DFT results

Compound; Symmetry; Functional; Atomic volume [A^3/atom]
Mg5S4Te; I-4m2; LDA; 23.7
ZrCoSi; P4/nmm; GGA-PBEsol; 14.6